Computed values

NaAg3HfS4 (P-43m), neutral Ag-on-S antisite, 36-atom cell, from the pure elements by r2SCAN → E_f 4.5 eV
K2TeI2Br2 (Fmmm, orthorhombic) by PBEsol (remark: doubtful) → average electron effective mass 0.35 m₀
Y2ScN3 (Immm, orthorhombic), (010) slab, t_film = 4.8 Å by HSE06 → calculated minimum vertical band gap 1.575 eV
La3Te2S (P-3m1, trigonal) by r2SCAN → formation energy -2.0 eV atom⁻¹
GdMnO3 (Pnma, orthorhombic) by PBEsol+DMFT (remark: not the ground state) → largest screened d-shell local moment in the paramagnetic phase 3.826 μB, largest instantaneous d-shell magnetic moment 3.960 μB
Fe2TlSe2 (I4/mmm, tetragonal), (100) slab, t_film = 3.6 Å by HSE06 (remark: doubtful) → IP 3.7 eV
Hf3NbAl2C2 (P3m1, trigonal), (11-20) slab, t_film = 8.0 Å by PBEsol → surface energy 2.6 J/m2
spinel Mg2VO4, Nb_V, on 1 of 4 sublattice sites by PBEsol → cell parameter a 8.390 Å, average bond length at the dopant site (4 nearest neighbors) 1.861 Å, per-atom volume change ΔV/V_0 2.270 %